SnSi7C8 (P3m1, No. 156) by SevenNet-0 (machine-learned potential) → softest optical mode frequency at q = 0 (negative if unstable) 71.46 cm⁻¹
Pb3HfZr2O9 (P3m1, No. 156) by PBEsol → softest optical mode frequency at q = 0 (negative if unstable) 29.26 cm⁻¹, one-third of the trace of the high-frequency dielectric tensor 5.992, isotropically averaged refractive index n(λ → ∞) 2.448, birefringence (ne − no) -0.052
InGaAs2 (P3m1, No. 156), -1% biaxial strain parallel to (0001) by PET-OMat-S (machine-learned potential) → softest optical mode frequency at q = 0 (negative if unstable) 44.09 cm⁻¹
Sn2Ge5S7 (C2/m) by PET-OMAD-S (machine-learned potential) → softest optical mode frequency at q = 0 (negative if unstable) -60.56 cm⁻¹
β-InSe, +1.6% biaxial strain parallel to (0001), zero out-of-plane strain by LDA → softest optical mode frequency at q = 0 (negative if unstable) 15.94 cm⁻¹
Cs2K3NaO2Te (P-4m2, No. 115) by MACE-MPA-0 (machine-learned potential) → softest optical mode frequency at q = 0 (negative if unstable) 34.67 cm⁻¹
SnSe2, freestanding sheet, ε_biax = +6% in plane by PET-OMAD-S (machine-learned potential) → softest optical mode frequency at q = 0 (negative if unstable) 107.7 cm⁻¹
LiBiO3 (R-3, No. 148) by SevenNet-0+D3(BJ) (machine-learned potential) → softest optical mode frequency at q = 0 (negative if unstable) 86.72 cm⁻¹
PbCdSSe (R3m, No. 160) by PBEsol → softest optical mode frequency at q = 0 (negative if unstable) 64.99 cm⁻¹
CdI2-type HfS2 by LDA → softest optical mode frequency at q = 0 (negative if unstable) 153.8 cm⁻¹
AlB2-type HfB2 (P6/mmm, No. 191), +2.4% biaxial strain parallel to (0001) by PBEsol → softest optical mode frequency at q = 0 (negative if unstable) 439.6 cm⁻¹
ReO3-type WO3 by vdW-DF-cx → softest optical mode frequency at q = 0 (negative if unstable) -255.7 cm⁻¹